DFT results

formula & space group & theory & c-axis electrical conductivity per relaxation time σ/τ of the undoped material at 300 K [×10¹⁸ per Ω m s] & c-axis electrical conductivity per relaxation time σ/τ of the undoped material at 600 K [×10¹⁸ per Ω m s] & c-axis electrical conductivity per relaxation time σ/τ of the undoped material at 900 K [×10¹⁸ per Ω m s] \\
\hline
YAlC & Cmcm & HSE06 with spin–orbit coupling & 260 & 260 & 270 \\